According to r²SCAN+rVV10, one Al adatom on the Rh(111) surface biaxially compressed by 1.5% (remark: not checked against measurements; the slab's magnetism may be an artefact) has a hopping diffusion barrier in the easiest direction of 0.193 eV. According to GGA-PBEsol, an Y adatom on Pd(100) (remark: the same calculation in r2SCAN+rVV10 missed its lab check on barriers) has a hopping diffusion barrier in the easiest direction of 0.711 eV and a barrier for exchange with a surface atom of 0.961 eV. According to GGA-PBEsol, a single Mo adatom on Al(111) under 3% of biaxial tension (remark: not checked against measurements; functionals disagree on its spin) has a hopping diffusion barrier in the easiest direction of 0.687 eV and a barrier for exchange with a surface atom of 0.124 eV. At the r²SCAN+rVV10 level, a N adatom on Os(0001) (remark: this method missed its lab check on barriers) shows a hopping diffusion barrier in the easiest direction of 1.039 eV. At the r²SCAN+rVV10 level, a single Co adatom on Cu(111) with Bi in a quarter of its top layer (remark: not checked against measurements; the added element's arrangement is assumed) shows a hopping diffusion barrier in the easiest direction of 0.486 eV and a barrier for exchange with a surface atom of 0.776 eV. According to RPBE, a Sn adatom on Ru(0001) (remark: the same calculation in r2SCAN+rVV10 missed its lab check on barriers) has a hopping diffusion barrier in the easiest direction of 0.079 eV. At the r²SCAN+rVV10 level, a single Sb adatom on bare GaN(10-10) (remark: this method missed its lab check on barriers; the search for paths was incomplete; a saddle lies slightly off the traced path; assumes that the spin changes freely along the path) shows a hopping diffusion barrier in the easiest direction of 0.912 eV and a hopping diffusion barrier in the second easiest direction of 1.618 eV. According to rev-vdW-DF2, a single C adatom on monolayer MoTe2 (remark: the same calculation in r2SCAN+rVV10 missed its lab check on barriers; the adatom is metastable, as it's lower once it enters or rearranges the surface; it may sink or react before it hops; assumes that the spin changes freely along the path) has a hopping diffusion barrier in the easiest direction of 1.819 eV. At the HSE06//r²SCAN+rVV10 level, an isolated Al adatom on F-covered Si(111) (F bound 1:1 to the top-layer Si atoms) (remark: the same calculation in r2SCAN+rVV10 missed its lab check on barriers; the program warned about an electronic state; an idealized termination) shows a hopping diffusion barrier in the easiest direction of 0.003 eV. At the r²SCAN+rVV10 level, a P adatom on Ag(111) (remark: this method missed its lab check on barriers) shows a hopping diffusion barrier in the easiest direction of 0.127 eV. At the rev-vdW-DF2 level, an individual indium adatom on the surface of monolayer 1T-PtSe2 (remark: the same calculation in r2SCAN+rVV10 missed its lab check on barriers) shows a hopping diffusion barrier in the easiest direction of 0.130 eV. According to r²SCAN+rVV10, a single Pt adatom on Ir(111) under 3% of biaxial tension (remark: not checked against measurements; the program warned about an electronic state) has a hopping diffusion barrier in the easiest direction of 0.335 eV. According to r²SCAN+rVV10, a single Bi adatom on bare TaC(100) (remark: this method missed its lab check on barriers) has a hopping diffusion barrier in the easiest direction of 0.869 eV. At the rev-vdW-DF2 level, an In adatom on bare NiAl(110) (remark: the same calculation in r2SCAN+rVV10 missed its lab check on barriers) shows a hopping diffusion barrier in the easiest direction of 0.015 eV and a hopping diffusion barrier in the second easiest direction of 0.312 eV. According to GGA-PBEsol, a Ge adatom on bare AlN(10-10) (remark: the same calculation in r2SCAN+rVV10 missed its lab check on barriers; assumes that the spin changes freely along the path) has a hopping diffusion barrier in the easiest direction of 0.308 eV and a hopping diffusion barrier in the second easiest direction of 1.759 eV. According to RPBE, a P adatom on Mo(211) (remark: the same calculation in r2SCAN+rVV10 missed its lab check on barriers) has a hopping diffusion barrier in the easiest direction of 0.534 eV and a hopping diffusion barrier in the second easiest direction of 1.130 eV.